DFT results

compound	method	remark	valence offset (film less substrate) [eV]	conduction offset (film less substrate) [eV]
KPrTe2(0001) [R-3m]/MoTe2(0001) [P6_3/mmc]	r2SCAN+rVV10 with HSE06 band edges	4f levels left out	1.18	1.57
PbTi3O7(001) [P2_1/m]/MoS2(0001) [P6_3/mmc]	r2SCAN+rVV10 with HSE06 band edges	-	-0.627	1.21
SrZrO3(100) [Pm-3m]/MoTe2(0001) [P6_3/mmc]	r2SCAN+rVV10 with HSE06 band edges	-	-1.07	2.57
Fdd2 PtF4(010) on Cmc21 Si2N2O(100), fit 3	r2SCAN+rVV10 with HSE06 band edges	-	-0.981	-4.33
RbF(100) [Fm-3m]/SrBi2Ta2O9(100) [Cmc2_1]	r2SCAN+rVV10 with HSE06 band edges	-	-1.56	2.44
SiO2(100) [P4_12_12]/Ba2BiSbO6(11-20) [R-3]	r2SCAN+rVV10 with HSE06 band edges	-	-2.84	2.01
Cu2ZnGeS4(110) [I-42m]/TiNiSn(110) [F-43m]	r2SCAN+rVV10 with HSE06 band edges	-	-0.498	0.568
Nb2O5(100) [C2/c]/TiS3(001) [P2_1/m]	r2SCAN+rVV10 with HSE06 band edges	-	-2.19	0.831
LuNbO4(110) [C2/c]/BP(110) [F-43m]	r2SCAN+rVV10 with HSE06 band edges	-	-1.71	1.55
Ag2MoO4(111) [Fd-3m]/SrGa2Te4(010) [Cccm]	r2SCAN+rVV10 with HSE06 band edges	-	-1.01	1.64
Cu3TaS4(100) [P-43m]/BaO(100) [Fm-3m]	r2SCAN+rVV10 with HSE06 band edges	-	-0.496	-0.876
HfSiO4(100) [I4_1/amd]/MoSe2(0001) [P6_3/mmc]	r2SCAN+rVV10 with HSE06 band edges	-	-3.66	2.23
Cmm2 V2MoO8(010) on Cmcm Ta3N5(001)	r2SCAN+rVV10 with HSE06 band edges	-	-1.44	-1.72
Sr3SiO(100) [Pnma]/SiO2(100) [P4_12_12]	r2SCAN+rVV10 with HSE06 band edges	-	5.50	-1.37
I-4 ZnAl2Se4(001) on Fd-3m Ge(100), fit 2	r2SCAN+rVV10 with HSE06 band edges	-	-1.40	1.15
Na3OCl(100) [Pm-3m]/SnO2(100) [P4_2/mnm], lattice match 3	r2SCAN+rVV10 with HSE06 band edges	-	1.57	2.37
P4/nmm SrHCl(001) on F-43m GaAs(100)	r2SCAN+rVV10 with HSE06 band edges	-	-2.48	1.26
P42/mnm MgF2(100) on F-43m HoNiSb(110)	r2SCAN+rVV10 with HSE06 band edges	4f levels left out	-7.42	1.80
Cu2ZnGeS4(001) [I-42m]/Ca3Ti2O7(100) [Cmc2_1]	r2SCAN+rVV10 with HSE06 band edges	-	1.59	-0.779
AlF3(10-14) [R-3c]/CdSnAs2(110) [I-42d], lattice match 2	r2SCAN+rVV10 with HSE06 band edges	-	-6.97	3.58
P3121 AlPO4(10-10) on Pnna BiTaO4(010)	r2SCAN+rVV10 with HSE06 band edges	-	-6.75	-3.13
Sr2SnS4(100) [Ama2]/TiNiSn(110) [F-43m]	r2SCAN+rVV10 with HSE06 band edges	-	-2.09	0.896
Ca3Ti2O7(100) [Cmc2_1]/Si(100) [Fd-3m]	r2SCAN+rVV10 with HSE06 band edges	-	-3.03	-0.113
CdO(100) [Fm-3m]/InI(010) [Cmcm]	r2SCAN+rVV10 with HSE06 band edges	-	-1.30	-1.84